[HSE06] anatase TiO2 (I41/amd), N on O's site, net spin 1 μB at charge +2 and 0 μB at charge +1, in a metastable form at charge +1 (remark: one charge is never the lowest (negative U); it has rearranged away from the named sites; a lower electronic state was found; one vibration describes it poorly; the host also self-traps holes; such values missed their lab check): luminescence band width at 0 K for capture of a hole by the defect with charge +1 = 0.52 eV
[HSE06] α-quartz SiO2 (P3221), C on Si's site next to a vacancy of O, net spin 0 μB at charge +2 and 1 μB at charge +1, in a metastable form at charge +1 (remark: one charge is never the lowest (negative U); an unsure charge correction; such values missed their lab check): photoluminescence linewidth at 0 K for recombination of a conduction-band electron with the defect in charge state +2 = 0.53 eV, luminescence band width at 0 K for capture of a hole by the defect with charge +1 = 0.94 eV